First-principles data

Formula, Space group, System, Theory, Result
MoSi2-type Cr₂Al, -, uniaxial [100] strain of -2%, r²SCAN, lowest optical phonon frequency at Γ (imaginary shown as negative) 236.4 1/cm
Y₂LaInO, "P4/mmm, no. 123", -, SevenNet-l3i5 (machine-learned potential), lowest optical phonon frequency at Γ (imaginary shown as negative) 52.93 1/cm
Zn₃SnO, "Pm3̄m, no. 221", -, GGA-PBEsol, lowest optical phonon frequency at Γ (imaginary shown as negative) -133.8 1/cm
Ti2MoPt, Fm-3m, on the lattice of Hf2MoPt, SevenNet-l3i5 (machine-learned potential), lowest optical phonon frequency at Γ (imaginary shown as negative) -27.77 1/cm
Ga₄In₂As₅Sb, "P3m1, no. 156", -, GGA-PBEsol, lowest optical phonon frequency at Γ (imaginary shown as negative) 23.80 1/cm
LaYMn2Ru2P4, C222, -, MACE-MPA-0 (machine-learned potential), lowest optical phonon frequency at Γ (imaginary shown as negative) 77.72 1/cm
MgHf2Rh, P4mm, at 6 GPa, CHGNet 0.3.0 (machine-learned potential), lowest optical phonon frequency at Γ (imaginary shown as negative) 63.75 1/cm
SrCuBi, "P6₃/mmc, no. 194", -, r²SCAN, lowest optical phonon frequency at Γ (imaginary shown as negative) 51.05 1/cm
ZrPt₈, "I4/mmm, no. 139", -, GGA-PBEsol, lowest optical phonon frequency at Γ (imaginary shown as negative) 94.71 1/cm
TiMnTe₄, "P3̄m1, no. 164", -, rVV10, lowest optical phonon frequency at Γ (imaginary shown as negative) 24.73 1/cm
layered perovskite Rb₂MgF₄, -, uniaxial [100] strain of +3%, r²SCAN, lowest optical phonon frequency at Γ (imaginary shown as negative) 81.36 1/cm
SrCa2Bi2, P-3m1, -, GGA-PBEsol, lowest optical phonon frequency at Γ (imaginary shown as negative) 56.15 1/cm
CsMgAgS₂, "Cmme, no. 67", +3% (010) biaxial strain, HISS+SOC, lowest optical phonon frequency at Γ (imaginary shown as negative) 18.48 1/cm
FeCo2Ga, Fm-3m, +0.75% uniaxial strain along [111], r²SCAN, lowest optical phonon frequency at Γ (imaginary shown as negative) 219.7 1/cm
Rb₂SrCdCl₆, "Fm3̄m, no. 225", -, r²SCAN+D3(BJ), lowest optical phonon frequency at Γ (imaginary shown as negative) -59.18 1/cm; mean clamped-ion dielectric constant 2.626; mean long-wavelength refractive index 1.621; Δn (ne − no) 0.000
Hg₃Se₂Te, "P3m1, no. 156", -, PET-OMAD-S (machine-learned potential), lowest optical phonon frequency at Γ (imaginary shown as negative) 13.43 1/cm
Y₆P₃TeSe₂, "C2/m, no. 12", -, GGA-PBEsol, lowest optical phonon frequency at Γ (imaginary shown as negative) 90.63 1/cm
AgCd₂AlTe₄, "I4̄2m, no. 121", -, PET-OMAD-S (machine-learned potential), lowest optical phonon frequency at Γ (imaginary shown as negative) 36.95 1/cm
Li₂MgZnN₂, "R3m, no. 160", -, GGA-PBEsol, lowest optical phonon frequency at Γ (imaginary shown as negative) 199.5 1/cm; mean clamped-ion dielectric constant 5.940; mean long-wavelength refractive index 2.437
LuZrTi₂P₂, "I4mm, no. 107", +0.75% (001) biaxial strain, MACE-MPA-0 (machine-learned potential), lowest optical phonon frequency at Γ (imaginary shown as negative) 113.9 1/cm
CsMg₄Bi₃, "P4/mmm, no. 123", -, PBEsol+D3(BJ), lowest optical phonon frequency at Γ (imaginary shown as negative) 46.30 1/cm
Be₃MgTe₄, "P4̄3m, no. 215", -, GFN1-xTB (tight binding), lowest optical phonon frequency at Γ (imaginary shown as negative) 99.08 1/cm
InGaAlAs₃, "C222₁, no. 20", -, MACE-MPA-0 (machine-learned potential), lowest optical phonon frequency at Γ (imaginary shown as negative) 59.46 1/cm
PbSi₄C, "Imm2, no. 44", "uniaxial strain ∥ [010]: -3.6%, transverse dimensions constant", HSE06, lowest optical phonon frequency at Γ (imaginary shown as negative) 61.14 1/cm